First-principles data

At the MACE-MPA-0 (machine-learned potential) level, MoWCrN<sub>3</sub> (P3m1) shows a softest optical mode frequency at q = 0 (negative if unstable) of 118.2 cm⁻¹.

At the HSE03 level, h-ScN (P63/mmc) shows a calculated E<sub>g</sub>^dir of 2.096 eV. In the lab, ScN (rock-salt, Fm-3m) shows a smallest direct gap of 2.1 eV.

At the rVV10 level, spinel CuRh<sub>2</sub>S<sub>4</sub> (Fd-3m) (remark: doubtful) shows a near-Fermi-level density of states (DOS, window half-width ≈ 0.4 eV) of 0.507 states/eV per atom.

According to DFT (LDA), Mn<sub>2</sub>AsCl (P4mm) (applied [110]–[001] shear of +4.5%) has a total magnetic moment per atom of 0.00 Bohr magnetons per atom.

According to DFT-r2SCAN, BaSrTi<sub>2</sub>O<sub>6</sub> (Amm2) has a softest optical mode frequency at q = 0 (negative if unstable) of -64.42 cm⁻¹.

At the PBEsol+D3(BJ) level, ordered Ga<sub>0.5</sub>Al<sub>0.5</sub>P (P3m1) (under 1 GPa) shows a mean high-frequency relative permittivity of 9.420.

At the DFT-PBEsol level, PdNiSn<sub>2</sub> (Pmn2<sub>1</sub>) shows a formation energy from the elements of -0.39 eV per atom.

At the GW (G0W0 from PBE) level, 2H-CuGaO<sub>2</sub> (P6<sub>3</sub>/mmc) ((0001) biaxial strain, ε = +3%) shows a calculated energy gap of 1.73 eV. In experiments on unstrained CuGaO2 (phase not stated), the optical gap is 3.6 eV (direct absorption edge, at F and L points).